a-InGaZnO4 model prepared by cooling at 3 K/ps, O atom (neighbours Ga at 1.83 Å (which has 4 O), Zn at 1.89 Å (4 O), Ga at 2.00 Å (4 O), In at 2.65 Å (6 O); 2.06 Å from the defect) at an O vacancy (charge +2; the missing O was bonded to 2 Ga and 1 Zn; nearest metals Ga at 1.9 Å, Zn at 1.9 Å, Ga at 2.0 Å, Zn at 3.2 Å and Zn at 3.3 Å) | r²SCAN with a full core hole (remark: such values missed their lab check; a learned potential made the glass) | shift in the O K-edge absorption threshold with respect to the same atom without the defect: 0.59 eV | O K-edge XANES centroid shift (same atom, with defect minus without): 0.15 eV